{"formula": "SrMg2Pt", "sg": "R3m", "case": "(11-20) surface, 11.5 Å film", "xc": "DFT-r2SCAN", "remark": "doubtful", "density of states within about 0.2 eV of the Fermi level [states/eV per atom]": 0.456}
{"formula": "TaMn", "sg": "Pm-3m", "case": "(110) surface, 6.4 Å film", "xc": "optPBE-vdW", "density of states within about 0.2 eV of the Fermi level [states/eV per atom]": 1.025, "spin polarisation near the Fermi level [%]": -37.25, "largest spin moment on one atom [μB]": 1.403}